{"compound": "amorphous InGaZnO4 surface with OH at an areal density of 6.9 nm⁻²", "system": "surface O atom (bonded to H and Ga; accepting an H bond from O; 0.4 Å below the surface's top heavy atom)", "method": "r²SCAN ΔSCF on r²SCAN+rVV10 geometries", "remark": "its lab check passed, but had no case like this; one small patch, and a learned potential made the glass; the surface is metastable, as it has a lower form", "O 1s binding energy (referenced to the vacuum level, calibrated to one measured line) [eV]": 536.46, "ΔBE(O 1s) vs. the substrate peak [eV]": 1.92, "O 1s initial-state shift vs. the substrate line [eV]": 0.33, "final-state relaxation term in BE(O 1s) − BE(substrate O 1s) [eV]": 1.59}
{"compound": "cadmium-doped HfO2 in the polar Pca2_1 phase, Cd on 6.25% of cation sites with compensating V_O on 3.12% of O sites", "system": "stress-free, one quasi-random Hf30Cd2O62 cell", "method": "hybrid DFT (HSE06)", "mean static k value at fixed strain": 20.4, "long-axis (a) static dielectric constant, strain-clamped": 18.5, "ε22(0), electronic plus ionic, at fixed strain": 21.2, "εcc(0) at fixed strain, c being the polar axis": 21.5}
{"compound": "gas-phase reaction GaCl2(NEt2) → GaHCl2 + EtN=CHMe", "method": "CCSD(T)//PBE0-D3(BJ)", "remark": "not checked against measurements", "reaction enthalpy at 298 K [kJ/mol]": 115.9}
{"compound": "freestanding (001)-oriented monoclinic HfO2 (P21/c) thin film with a thickness of 4 cation layers", "system": "with 2 H2O taken up on each face per 26 Å² cell", "method": "r²SCAN+rVV10", "remark": "not checked against measurements", "mean cation–OH bond distance for 2-fold coordinated OH at the surface [Å]": 2.17, "average Bader charge on surface OH groups coordinated to 2 metal atoms [e]": -0.70, "average M–H2O bond length for surface H2O coordinated to 1 cation [Å]": 2.33, "average Bader charge per surface H2O with 1 cation neighbor [e]": 0.02}
{"compound": "Σ13 (320)[001] symmetric tilt grain boundary in rock-salt TiN", "method": "DFT (r2SCAN)", "remark": "not checked against measurements", "EGB [J m-2]": 2.097, "excess volume per unit area [Å]": 0.46}
{"compound": "Si (silicon)", "system": "nearest-neighbor Zn_Si–In_Si pair, charge -1, atom: In with 3 Si at 2.52 Å and 1 Zn at 2.85 Å, part of the defect", "method": "r²SCAN ΔSCF", "remark": "such values missed their lab check, which had only other elements; one k-point can split like atoms by about 0.3 eV; less sure, as charge may have moved towards the hole", "In 3d BE shift referenced to the indium-on-silicon defect with charge -1 [eV]": 0.70, "final-state contribution to the In 3d core-level shift relative to In on the Si site in charge state -1 [eV]": 0.00}
{"compound": "bare TiN(100) versus amorphous SiO2 with 4.1 OH per nm²", "system": "initial uptake of (2,4-dimethylpentadienyl)(ethylcyclopentadienyl)ruthenium after the inhibitor trimethoxy(propyl)silane (100 Pa; a layer with a one-molecule gap in each cell wherever it stays), precursor at 10 Pa", "method": "transition-state theory on optB88-vdW//r²SCAN+rVV10 (no better than guessing on published processes)", "remark": "r2SCAN+rVV10 missed its lab check on sticking probabilities; first steps on ideal surfaces, not a film's selectivity; one patch of a glass that a learned potential made; the limits are for a further step that takes 1 s or no time; the slab has a lower form; this approach missed its lab check on selectivity; uptake on SiO2 is rough; uptake on TiN(100) may be too high", "lower limit of lg(r_TiN(100)/r_SiO2) at 250 °C": 3.6, "lower limit of lg(r_TiN(100)/r_SiO2) at 350 °C": 0.0, "upper-bound log10 uptake-rate ratio TiN(100)/SiO2 at 250 °C": 5.4, "upper-bound log10 uptake-rate ratio TiN(100)/SiO2 at 350 °C": 3.5}
{"compound": "gaseous Co(iPr-dad)2", "system": "iPr-dad: 1,4-diisopropyl-1,4-diazabutadiene", "method": "PBE0-D3(BJ)", "energy of the broken-symmetry quartet relative to the broken-symmetry doublet [kJ/mol]": 25.6}